{"formula": "YInSe2S", "sg": "Cc", "xc": "GGA-PBEsol", "remark": "doubtful", "static dielectric constant": 20.9}
{"formula": "LiAg3ZrSe4", "sg": "P-43m", "xc": "GGA-PBEsol", "static dielectric constant": 9.4}
{"formula": "ordered Zn0.75Cd0.25O2", "sg": "R-3", "xc": "GGA-PBEsol", "static dielectric constant": 11.0}
{"formula": "Fr2NbOF5", "sg": "I4mm", "case": "-4.5% uniaxial strain along [100], other dimensions held", "xc": "GGA-PBEsol", "static dielectric constant": 6.8}
{"formula": "LaNbO4", "sg": "P2/c", "xc": "r²SCAN", "static dielectric constant": 17.6, "experimental value": "LaNbO4 (C2/c): static permittivity 19.3 (ceramic, microwave frequency)"}
{"formula": "ZnSiO3", "sg": "P-1", "xc": "GGA-PBEsol", "static dielectric constant": 6.6}
{"formula": "ordered Mg0.5Cd0.5SiAs2", "sg": "I-4", "case": "-1.2% uniaxial strain along [110]", "xc": "r²SCAN", "static dielectric constant": 12.1}
{"formula": "ilmenite-type ZnTiO3", "sg": "R-3", "case": "+1.5% uniaxial strain along [0001]", "xc": "GGA-PBEsol", "static dielectric constant": 26.6, "experimental value": "unstrained ZnTiO3 (ilmenite, R-3): static permittivity 21 (ceramic, microwave, about 10 GHz)"}